DFT results

1. usovite-type Ba2CaCuV2F14: r2SCAN+U shifted to the HSE06 gap refractive index at 589 nm (at 44° from c) 1.56, refractive index at 589 nm (at 42° from a) 1.59, refractive index at 589 nm (along b) 1.60